Relaxed structures from a DFT study of C on O's site next to Y on Hf's site in HfO2 (Pca21); at a 4-fold site of O

They can include metastable forms, forms that only their symmetry keeps from distorting, and reference structures, such as a clean host or a free molecule. Many lattices were held, and may come from another functional. Learned potentials proposed many of the starting structures, and made any amorphous part.

A supercell with the defect (1 C, 31 Hf, 63 O and 1 Y atoms, net moment 1 μB), relaxed in r2SCAN:
96
Lattice="10.4922 0 0 0 5.0301 10.1176 5.2461 -10.0602 0" pbc="T T T"
Hf 5.44 -8.902 0.031
Hf 8.057 -6.232 0.023
Hf 10.644 -3.871 0.001
Hf 8.045 -1.17 0.013
Hf 10.649 -8.915 0.083
Hf 2.808 -1.185 0.066
O 11.882 -5.273 1.222
O 4.009 -4.856 1.156
O 6.714 -0.139 1.235
O 6.639 -5.309 1.252
O 9.253 -4.844 1.265
O 1.383 -0.228 1.295
O 9.299 0.175 1.269
O 3.961 0.243 1.369
O 13.852 -7.189 1.757
O 5.973 -2.996 1.752
O 11.151 -2.914 1.81
O 3.265 -2.23 1.788
O 8.555 -2.16 1.83
O 5.96 -7.941 1.878
O 11.194 -7.914 1.89
O 8.563 -7.195 1.888
Hf 5.085 -6.198 2.496
Hf 10.32 -6.208 2.533
Hf 7.68 -3.885 2.501
Hf 12.926 -3.911 2.46
Hf 10.323 -1.197 2.534
Hf 7.762 1.175 2.496
Hf 2.44 1.141 2.602
Y 5.128 -1.241 2.677
O 3.881 -4.808 3.738
O 11.732 -5.256 3.771
O 6.502 -5.233 3.784
O 9.091 -4.802 3.805
O 1.178 -0.224 3.826
O 6.637 -0.1 3.848
O 9.143 0.22 3.793
O 12.543 -7.797 4.303
O 12.348 -2.96 4.264
O 7.095 -2.803 4.295
C 3.836 0.295 4.342
O 9.86 -7.078 4.429
O 15.08 -7.137 4.356
O 9.771 -2.172 4.368
O 1.929 2.162 4.403
O 4.43 -2.219 4.606
Hf 10.636 -3.911 5.033
Hf 5.65 1.327 5.04
Hf 8.051 -6.194 5.066
Hf 13.329 -6.115 5.055
Hf 5.443 -3.878 5.068
Hf 8.06 -1.152 5.053
Hf 10.641 1.189 5.053
Hf 2.586 -1.358 5.162
O 3.884 0.326 5.803
O 6.648 -5.233 6.334
O 11.875 -5.211 6.323
O 14.498 -4.78 6.335
O 6.613 -0.193 6.348
O 9.242 0.209 6.329
O 9.26 -4.813 6.363
O 11.829 -0.156 6.362
O 11.246 -2.802 6.79
O 5.962 -2.918 6.93
O 8.558 -2.164 6.909
O 0.649 2.193 6.894
O 3.314 2.887 6.907
O 8.556 2.9 6.883
O 3.289 -2.074 7.039
O 5.951 2.158 6.952
Hf 10.31 -6.195 7.617
Hf 15.548 -6.169 7.606
Hf 7.716 -3.884 7.629
Hf 12.916 -3.855 7.631
Hf 5.136 -1.227 7.59
Hf 10.302 -1.172 7.599
Hf 2.366 1.242 7.594
Hf 7.72 1.178 7.615
O 3.875 0.201 8.634
O 11.713 -0.19 8.85
O 6.47 -5.231 8.874
O 11.707 -5.214 8.854
O 9.104 -4.845 8.911
O 14.336 -4.816 8.869
O 6.503 -0.226 8.855
O 9.101 0.183 8.864
O 12.401 -2.875 9.436
O 9.815 -2.179 9.43
O 4.605 -2.145 9.418
O 1.913 2.158 9.408
O 7.198 2.153 9.413
O 4.553 2.864 9.422
O 9.796 2.871 9.406
O 7.192 -2.897 9.451
Hf 13.306 -1.163 10.035
Hf 5.442 1.163 10.086

A supercell with the defect (1 C, 31 Hf, 63 O and 1 Y atoms, net moment 1 μB), relaxed in HSE06:
96
Lattice="10.4922 0 0 0 5.0301 10.1176 5.2461 -10.0602 0" pbc="T T T"
Hf 5.441 -8.903 0.039
Hf 8.056 -6.235 0.033
Hf 10.638 -3.866 0.013
Hf 8.045 -1.172 0.02
Hf 10.648 -8.91 0.087
Hf 2.807 -1.187 0.074
O 11.894 -5.258 1.23
O 4.022 -4.866 1.159
O 6.723 -0.127 1.234
O 6.652 -5.298 1.263
O 9.263 -4.853 1.274
O 1.392 -0.22 1.298
O 9.307 0.167 1.273
O 3.968 0.235 1.37
O 13.86 -7.198 1.748
O 5.988 -2.981 1.744
O 11.159 -2.902 1.802
O 3.276 -2.242 1.775
O 8.564 -2.169 1.818
O 5.97 -7.932 1.865
O 11.203 -7.903 1.876
O 8.573 -7.204 1.875
Hf 5.086 -6.202 2.503
Hf 10.321 -6.212 2.544
Hf 7.681 -3.88 2.514
Hf 12.926 -3.903 2.472
Hf 10.323 -1.198 2.543
Hf 7.764 1.177 2.502
Hf 2.443 1.145 2.603
Y 5.128 -1.238 2.68
O 3.867 -4.825 3.74
O 6.488 -5.222 3.791
O 11.719 -5.244 3.778
O 9.081 -4.812 3.814
O 1.172 -0.214 3.828
O 6.635 -0.097 3.849
O 9.137 0.213 3.797
O 12.529 -7.789 4.291
O 15.071 -7.152 4.344
O 12.334 -2.945 4.258
O 7.088 -2.795 4.289
C 3.839 0.288 4.332
O 9.852 -7.088 4.417
O 9.759 -2.179 4.358
O 1.922 2.17 4.389
O 4.418 -2.236 4.575
Hf 10.633 -3.906 5.041
Hf 5.649 1.325 5.037
Hf 8.05 -6.201 5.075
Hf 13.328 -6.123 5.061
Hf 5.44 -3.872 5.074
Hf 8.058 -1.153 5.06
Hf 10.643 1.19 5.059
Hf 2.591 -1.357 5.161
O 3.892 0.316 5.77
O 6.66 -5.225 6.339
O 11.887 -5.199 6.325
O 14.509 -4.794 6.336
O 9.25 0.2 6.333
O 9.27 -4.826 6.37
O 6.617 -0.186 6.356
O 11.84 -0.15 6.369
O 11.252 -2.792 6.784
O 5.969 -2.909 6.916
O 8.566 -2.173 6.899
O 0.656 2.202 6.882
O 5.96 2.169 6.936
O 3.32 2.874 6.9
O 8.563 2.888 6.873
O 3.306 -2.086 7.018
Hf 10.31 -6.201 7.625
Hf 15.546 -6.173 7.612
Hf 7.717 -3.882 7.633
Hf 12.916 -3.85 7.635
Hf 5.14 -1.24 7.617
Hf 10.301 -1.173 7.605
Hf 2.356 1.249 7.611
Hf 7.716 1.181 7.62
O 3.855 0.182 8.629
O 6.457 -5.219 8.876
O 11.694 -5.201 8.855
O 9.091 -4.855 8.915
O 14.324 -4.826 8.871
O 6.49 -0.211 8.867
O 11.696 -0.178 8.86
O 9.086 0.175 8.869
O 7.18 -2.882 9.437
O 12.394 -2.86 9.421
O 4.596 -2.157 9.413
O 9.805 -2.187 9.421
O 1.899 2.17 9.402
O 7.188 2.169 9.399
O 4.543 2.852 9.412
O 9.787 2.862 9.396
Hf 13.302 -1.163 10.048
Hf 5.445 1.173 10.103

A supercell with the defect (1 C, 31 Hf, 63 O and 1 Y atoms, net moment 1 μB), relaxed in PBEsol:
96
Lattice="10.4922 0 0 0 5.0301 10.1176 5.2461 -10.0602 0" pbc="T T T"
Hf 5.443 -8.904 0.033
Hf 8.059 -6.232 0.023
Hf 10.642 -3.871 0
Hf 8.045 -1.168 0.012
Hf 10.651 -8.917 0.082
Hf 2.81 -1.183 0.065
O 11.881 -5.277 1.225
O 4.008 -4.856 1.161
O 6.711 -0.142 1.24
O 6.639 -5.306 1.257
O 9.252 -4.844 1.271
O 1.384 -0.231 1.303
O 9.299 0.175 1.274
O 3.965 0.239 1.372
O 13.854 -7.189 1.751
O 5.969 -2.989 1.756
O 11.152 -2.918 1.81
O 3.269 -2.23 1.785
O 8.556 -2.16 1.827
O 5.963 -7.943 1.88
O 11.196 -7.917 1.89
O 8.565 -7.197 1.884
Hf 5.084 -6.199 2.494
Hf 10.318 -6.208 2.53
Hf 7.676 -3.884 2.5
Hf 12.926 -3.913 2.455
Hf 10.322 -1.198 2.534
Hf 7.762 1.172 2.492
Hf 2.447 1.134 2.607
Y 5.119 -1.234 2.68
O 3.884 -4.804 3.743
O 11.734 -5.26 3.775
O 6.503 -5.237 3.789
O 9.092 -4.802 3.808
O 1.176 -0.227 3.834
O 6.636 -0.105 3.849
O 9.142 0.22 3.798
O 12.547 -7.797 4.295
O 12.35 -2.964 4.261
O 7.096 -2.807 4.296
C 3.83 0.302 4.34
O 9.859 -7.077 4.427
O 15.081 -7.135 4.355
O 9.771 -2.172 4.367
O 1.933 2.157 4.406
O 4.43 -2.21 4.606
Hf 10.637 -3.914 5.03
Hf 5.656 1.327 5.032
Hf 8.053 -6.192 5.065
Hf 13.331 -6.113 5.054
Hf 5.445 -3.877 5.065
Hf 8.062 -1.153 5.052
Hf 10.643 1.189 5.053
Hf 2.583 -1.359 5.159
O 3.874 0.34 5.783
O 6.645 -5.235 6.339
O 11.873 -5.211 6.327
O 14.496 -4.775 6.341
O 9.242 0.21 6.335
O 9.258 -4.811 6.367
O 6.61 -0.194 6.351
O 11.829 -0.155 6.369
O 11.247 -2.801 6.785
O 5.962 -2.921 6.927
O 8.557 -2.162 6.908
O 0.646 2.193 6.894
O 5.95 2.156 6.948
O 3.314 2.89 6.906
O 8.554 2.903 6.881
O 3.289 -2.067 7.04
Hf 10.309 -6.195 7.614
Hf 15.545 -6.165 7.605
Hf 7.715 -3.885 7.628
Hf 12.915 -3.853 7.628
Hf 5.139 -1.23 7.595
Hf 10.3 -1.171 7.597
Hf 2.36 1.245 7.597
Hf 7.717 1.178 7.612
O 3.874 0.201 8.637
O 6.472 -5.233 8.88
O 11.709 -5.214 8.857
O 9.106 -4.843 8.915
O 14.338 -4.813 8.875
O 6.503 -0.225 8.861
O 11.712 -0.19 8.855
O 9.099 0.184 8.869
O 7.192 -2.897 9.448
O 12.4 -2.875 9.435
O 9.816 -2.177 9.428
O 4.607 -2.145 9.418
O 1.91 2.158 9.409
O 7.197 2.153 9.412
O 4.551 2.864 9.417
O 9.796 2.872 9.404
Hf 13.308 -1.161 10.031
Hf 5.443 1.165 10.087

A supercell with the defect (1 C, 31 Hf, 63 O and 1 Y atoms, net moment 1 μB), relaxed in RPBE:
96
Lattice="10.4922 0 0 0 5.0301 10.1176 5.2461 -10.0602 0" pbc="T T T"
Hf 5.443 -8.903 0.022
Hf 8.058 -6.23 0.011
Hf 8.044 -1.166 0.003
Hf 10.651 -8.921 0.078
Hf 2.81 -1.185 0.06
O 3.99 -4.839 1.149
O 6.622 -5.317 1.238
O 11.865 -5.293 1.211
O 6.694 -0.162 1.236
O 9.237 -4.829 1.254
O 1.372 -0.24 1.29
O 9.285 0.188 1.26
O 3.958 0.25 1.37
O 13.837 -7.17 1.772
O 5.941 -3.006 1.778
O 11.136 -2.936 1.829
O 3.247 -2.203 1.82
O 5.944 -7.958 1.899
O 11.178 -7.935 1.915
O 8.547 -7.18 1.904
O 8.537 -2.141 1.85
Hf 12.928 -3.917 2.444
Hf 5.084 -6.197 2.486
Hf 10.316 -6.203 2.519
Hf 7.674 -3.884 2.487
Hf 10.322 -1.196 2.523
Hf 7.758 1.17 2.485
Hf 2.447 1.134 2.604
Y 5.117 -1.23 2.672
O 3.901 -4.784 3.732
O 11.75 -5.276 3.76
O 6.518 -5.25 3.776
O 9.104 -4.788 3.791
O 1.191 -0.24 3.821
O 6.638 -0.117 3.836
O 9.154 0.231 3.784
O 12.572 -7.817 4.32
O 12.377 -2.988 4.287
O 7.117 -2.826 4.317
C 3.835 0.314 4.332
O 9.874 -7.061 4.446
O 15.099 -7.111 4.38
O 9.794 -2.157 4.388
O 1.943 2.146 4.424
O 4.463 -2.178 4.634
Hf 13.331 -6.106 5.046
Hf 10.639 -3.917 5.023
Hf 8.062 -1.154 5.045
Hf 10.64 1.189 5.045
Hf 5.655 1.328 5.03
Hf 8.052 -6.188 5.054
Hf 5.445 -3.879 5.056
Hf 2.59 -1.352 5.143
O 3.866 0.359 5.797
O 6.63 -5.248 6.326
O 11.859 -5.232 6.318
O 14.48 -4.757 6.33
O 6.6 -0.206 6.334
O 9.23 0.223 6.322
O 9.245 -4.798 6.355
O 11.817 -0.169 6.351
O 11.225 -2.829 6.814
O 8.538 -2.146 6.927
O 11.123 2.172 6.917
O 3.298 2.908 6.925
O 8.537 2.921 6.904
O 5.944 -2.941 6.955
O 5.929 2.132 6.972
O 3.266 -2.046 7.057
Hf 10.31 -6.193 7.607
Hf 15.547 -6.164 7.598
Hf 7.715 -3.888 7.623
Hf 12.915 -3.855 7.621
Hf 5.135 -1.223 7.567
Hf 10.3 -1.173 7.589
Hf 2.371 1.235 7.578
Hf 7.72 1.176 7.605
O 3.898 0.225 8.628
O 11.725 -5.231 8.848
O 6.519 -0.244 8.841
O 11.731 -0.205 8.837
O 6.489 -5.252 8.871
O 9.121 -4.829 8.907
O 14.354 -4.799 8.864
O 9.116 0.196 8.855
O 9.833 -2.162 9.448
O 4.621 -2.126 9.431
O 1.936 2.135 9.426
O 7.216 2.13 9.436
O 4.571 2.884 9.443
O 9.814 2.889 9.427
O 7.211 -2.918 9.471
O 12.416 -2.897 9.46
Hf 13.31 -1.163 10.02
Hf 5.44 1.158 10.073
Hf 10.648 1.157 10.106
